Computed values

Task: estimate the r2SCAN result for a (11-20)-oriented surface of InLaNi2 in P63/mmc (film thickness 11.0 Å).
Answer: density of states within about 0.2 eV of the Fermi level 0.678 states/eV per atom

Task: estimate the PBEsol result for GePt4Y in Pmma (remark: without LO-TO splitting).
Answer: highest zone-center phonon 249 cm-1